First-principles data

B2PAs in P-4m2 | HSE06 hybrid DFT | mean atomic volume: 12.5 Å^3/atom